Q: What does r2SCAN+rVV10 give for polar o-HfO<sub>2</sub> (011) (bulk Pmn2_1, free-standing slab, 3 cation layers) (3.4 × 5.1 × 3.8 Å cell setting, bare surfaces identified by the as-cleaved polarization direction) (remark: not checked against measurements; the film left that phase as it relaxed, and what it became depends on the search)?
A: The average bond length of 2-fold coordinated O at the negative polar surface is 1.98 Å, the avg. O Bader charge (bound to 2 cations, negative polar face) is -1.22 e, the average bond length of 3-fold coordinated O at the negative polar surface is 2.13 Å, the avg. O Bader charge (bound to 3 cations, negative polar face) is -1.33 e, the average bond length of 4-fold coordinated O at the negative polar surface is 2.19 Å and the avg. O Bader charge (bound to 4 cations, negative polar face) is -1.35 e.

Q: What does r2SCAN+rVV10 give for a freestanding (100)-oriented Hf<sub>0.5</sub>Zr<sub>0.5</sub>O<sub>2</sub> thin film 12 cation layers thick, cut from the ferroelectric orthorhombic Pca2_1 phase (polar c axis, layer-by-layer Hf/Zr ordering, no adsorbates) (remark: not checked against measurements)?
A: The average bond length of 2-fold coordinated O at the negative polar surface is 2.02 Å, the avg. O Bader charge (bound to 2 cations, negative polar face) is -1.27 e, the average bond length of 3-fold coordinated O at the negative polar surface is 2.08 Å, the avg. O Bader charge (bound to 3 cations, negative polar face) is -1.31 e, the average bond length of 4-fold coordinated O at the negative polar surface is 2.23 Å and the avg. O Bader charge (bound to 4 cations, negative polar face) is -1.35 e.